First-principles data

| Formula | Space group | Case | Theory | Remark | Result |
|---|---|---|---|---|---|
| TiN(001)/monoclinic ZrO2(010)/TiN(001) capacitor with excess oxygen (5.5 atoms/nm²) | - | Zr atom (bonded to 6 O at 2.02 to 2.27 Å and 1 Cl at 2.57 Å; bonded to the added Cl; 3.5 Å into the monoclinic ZrO2(010) from the electrode's outer plane) at interstitial Cl (2.3 Å into the monoclinic ZrO2(010) from the electrode's outer plane) in a stack | r²SCAN ΔSCF | atoms' shifts narrowly missed their lab check; one small model of the interface; without the defect, a final state screened by an electron from the metal, up to 1 eV under the poorly screened one; a final state screened by an electron from the metal, up to 1 eV under the poorly screened one | XPS binding-energy shift of Zr 3d from the same atom's defect-free value 0.03 eV |
| monoclinic HfO2 | - | complex formed by Ta on the Hf site and Zr on the Hf site (TaHf–ZrHf), charge +1, atom: Zr with 7 O at 2.03 to 2.33 Å, part of the defect | r²SCAN ΔSCF | such values missed their lab check, which had only other elements | Zr 3d binding energy minus that of zirconium substituting for hafnium in charge state 0 0.19 eV; Zr 3d BE shift due to initial-state effects, relative to the Zr-on-Hf defect at q = 0 0.18 eV; final-state relaxation contribution to the Zr 3d BE shift (reference: Zr on the Hf sublattice at charge 0) 0.01 eV |
| ordered Hf0.5Zr0.5O2 | Pc, #7 | complex formed by La on the Zr site and Sr on the Hf site (LaZr–SrHf), polar orthorhombic phase, Hf and Zr in alternate (001) planes, charge -1, atom: Zr with 8 O at 1.99 to 2.56 Å, 3.8 Å from the defect | HSE06 ΔSCF on r²SCAN geometries | such values missed their lab check, which had only other elements | Zr 3d XPS chemical shift relative to the defect-free host -0.34 eV |